Simulation summary

| Formula | Space group | Method | Result |
|---|---|---|---|
| NiRbSe$_3$U | #63 | r²SCAN+rVV10 | per-atom electron population of the occupied Rb(4p) states 6.0; normalized first moment of the occupied Rb 4p projected density of states about E$_F$ -11.47 eV; per-atom electron population of the occupied Ni(3d) states 8.8; normalized first moment of the occupied Ni 3d projected density of states about E$_F$ -1.68 eV; per-atom electron population of the occupied U(6d) states 2.6; per-atom electron population of the occupied U(5f) states 3.0 |
| C18H24CuN2O16S2 | P-1 | r²SCAN+rVV10 | per-atom electron population of the occupied N(2p) states 3.8; VBM-referenced center of mass of the occupied N 2p partial DOS -5.21 eV; per-atom electron population of the occupied H(1s) states 0.5; VBM-referenced center of mass of the occupied H 1s partial DOS -6.84 eV; per-atom electron population of the occupied Cu(3d) states 9.2; VBM-referenced center of mass of the occupied Cu 3d partial DOS -1.87 eV |
| DyFe6Ge6 | Cmcm | r²SCAN | per-atom electron population of the occupied Ge(4p) states 2.9; normalized first moment of the occupied Ge 4p projected density of states about E$_F$ -4.09 eV |
| Ba$_2$O$_6$RhRu | #12 | r²SCAN | per-atom electron population of the occupied Ba(5p) states 5.9; VBM-referenced center of mass of the occupied Ba 5p partial DOS -11.87 eV; per-atom electron population of the occupied Rh(4d) states 7.2; VBM-referenced center of mass of the occupied Rh 4d partial DOS -3.17 eV; per-atom electron population of the occupied Ru(4d) states 5.7; VBM-referenced center of mass of the occupied Ru 4d partial DOS -4.57 eV |
| Ni4PtCu15 | P4/mmm | r²SCAN | per-atom electron population of the occupied Ni(3d) states 9.0; normalized first moment of the occupied Ni 3d projected density of states about E$_F$ -1.22 eV; per-atom electron population of the occupied Pt(5d) states 9.3; normalized first moment of the occupied Pt 5d projected density of states about E$_F$ -3.25 eV; per-atom electron population of the occupied Cu(3d) states 9.8; normalized first moment of the occupied Cu 3d projected density of states about E$_F$ -2.79 eV |
| CsHfRbSe$_3$ | #15 | r²SCAN+rVV10 | per-atom electron population of the occupied Cs(5p) states 6.0; VBM-referenced center of mass of the occupied Cs 5p partial DOS -8.33 eV; per-atom electron population of the occupied Rb(4p) states 6.0; VBM-referenced center of mass of the occupied Rb 4p partial DOS -10.65 eV; per-atom electron population of the occupied Hf(5d) states 2.7; per-atom electron population of the occupied Se(4p) states 4.9 |
| AgCuF$_3$ | #12 | r²SCAN+U | per-atom electron population of the occupied Ag(4d) states 9.9; VBM-referenced center of mass of the occupied Ag 4d partial DOS -1.29 eV; per-atom electron population of the occupied Cu(3d) states 9.1; VBM-referenced center of mass of the occupied Cu 3d partial DOS -3.91 eV; per-atom electron population of the occupied F(2p) states 5.7; VBM-referenced center of mass of the occupied F 2p partial DOS -4.22 eV |
| C$_{12}$H$_{14}$CoN$_4$O$_4$S$_2$ | #2 | r²SCAN+rVV10 | per-atom electron population of the occupied N(2p) states 3.0; VBM-referenced center of mass of the occupied N 2p partial DOS -5.43 eV; per-atom electron population of the occupied H(1s) states 0.5; VBM-referenced center of mass of the occupied H 1s partial DOS -7.27 eV; per-atom electron population of the occupied S(3p) states 4.3; VBM-referenced center of mass of the occupied S 3p partial DOS -2.47 eV |